Calculations on BiLi5O in F-43m with PBE+D3(BJ) yield a theoretical direct band gap of 0.200 eV.